| crystal | case | method | Bader charge of the reacting Sb atom at the transition state [e] | Bader charge of the reacting Ga atom at the transition state [e] | Bader charge of the reacting H atom at the transition state [e] | Bader charge of the reacting C atom at the transition state [e] |
|---|---|---|---|---|---|---|
| otherwise clean GaSb(110) | reaction C2H5* + H* → C2H6(g) (recombinative desorption) at two bonded surface atoms (Ga-C2H5 and Sb-H), 1.58 nm² cell | r2SCAN+rVV10 | -0.21 | 0.58 | -0.12 | -0.31 |